Computed values

Within r2SCAN+rVV10, Tl₂Mn₃S₄ in Ibam is found to have a magnetic moment per atom of 0.00 Bohr magnetons per atom.

Within r2SCAN+U, Na₂NiF₄ in P2₁/c is found to have a magnetic moment per atom of 0.00 Bohr magnetons per atom.

Within HSE06, AgIrO₂ in R-3m is found to have a magnetic moment per atom of 0.00 Bohr magnetons per atom.

Sc₆Co₂In in Immm was studied in r²SCAN, where its magnetic moment per atom equals 0.01 Bohr magnetons per atom.

CsAuS3 in C2/m was studied in r2SCAN+rVV10, where its magnetic moment per atom equals 0.00 Bohr magnetons per atom.

Within r2SCAN+rVV10, AgFeCrF7 in Cmc21 is found to have a magnetic moment per atom of 0.00 Bohr magnetons per atom.

Within HSEsol, Sr₂SbCl in I4₁/amd is found to have a magnetic moment per atom of 0.00 Bohr magnetons per atom.

Within r²SCAN, Os₂FeSn in Fm-3m is found to have a magnetic moment per atom of 1.08 Bohr magnetons per atom.